Calculated properties

Q: What does PBEsol ΔSCF on r²SCAN+rVV10 geometries give for a surface Mg atom (bonded to 5 O, and to O of the adsorbate; 0.1 Å above the adsorbate-free surface's top heavy atom) beside intact adsorbed hexafluoroacetylacetone (enol) on clean MgO(100) (coverage = 0.71/nm2) (remark: its lab check passed, but had no case like this; at best metastable, as a reacted form is lower; a bond of the surface opens)?
A: The Mg 2p3/2 chemical shift referenced to the substrate's own Mg 2p3/2 line is 0.61 eV.

Task: estimate the RPBE ΔSCF on r²SCAN+rVV10 geometries result for a Mg atom (bonded to 5 C, and to 2 Ni and Si of the surface) of adsorbed MgCp2 (with a ligand detached from its metal) on clean NiSi(010) surface (indexed in Pnma with b as the shortest axis) (coverage = 0.89/nm2) (remark: not checked against measurements; the thin slab distorts; the surface is metastable, as it has a lower form; partly dissociated, with a bond stretched by over 18%; at best metastable, as a reacted form is lower).
Answer: core-level Mg 2p3/2 binding-energy shift (relative to Mg bonded to 10 C in gaseous MgCp2, after adding the adsorbate-free surface's work function) -1.55 eV